compound & space group & system & method & remark & log10 of the permeability in atoms/(m s) (100 °C) & log10 of the permeability in atoms/(m s) (400 °C) & log10 of the permeability in atoms/(m s) (800 °C) \\
\hline
TaSi$_{2}$ & P6$_{2}$22 & boron hopping between interstitial positions, fastest diffusion direction, in the (001) plane, p(B$_{2}$H$_{6}$) = p(H$_{2}$) = 1 bar, assuming a dilute solution and no compound formation & r2SCAN+rVV10 + harmonic transition-state theory on rescaled r2SCAN geometries and vibrations & not checked against measurements & -19.3 & 1.7 & 11.5 \\